Crystal  Space group  Case  Theory  Remark  Result
NbMoAg2Al4  P-4m2  -  LDA  -  atomic volume 15 Å³ per atom
α-N  Pa-3  at a pressure of 2 GPa  MACE-MPA-0+D3(BJ) (machine-learned potential)  doubtful: the result may have an error that comes from the set-up or the analysis  lowest zone-centre optic mode frequency (negative when imaginary) 46.78 cm-1